{"formula": "Bi2InSb3Te9", "sg": "Cm", "xc": "PBE+D3(BJ)", "average interlayer spacing [Å]": 9.954}
{"formula": "Bi4Se5Te", "sg": "C2/m", "xc": "PBE+D3(BJ)", "average interlayer spacing [Å]": 9.561}
{"formula": "BiSb5Se3Te6", "sg": "Cm", "xc": "PBE+D3(BJ)", "average interlayer spacing [Å]": 9.783}
{"formula": "Mo1 Nb2 S8 W1", "sg": "Cm", "xc": "PBE+D3(BJ)", "average interlayer spacing [Å]": 5.861}
{"formula": "Cu1 O2 Sn1", "sg": "P4mm", "case": "2D form, 3 ML", "xc": "PBE+D3(BJ)", "remark": "doubtful", "average interlayer spacing [Å]": 4.349}
{"formula": "Nb1 O4 Ta1", "sg": "Cm", "xc": "PBE+D3(BJ)", "average interlayer spacing [Å]": 4.877}
{"formula": "Ge2 Sb4 Se3 Te5", "sg": "Cm", "xc": "rev-vdW-DF2", "average interlayer spacing [Å]": 13.49}
{"formula": "As1 P1", "sg": "C2", "xc": "PBE+D3(BJ)", "average interlayer spacing [Å]": 5.266}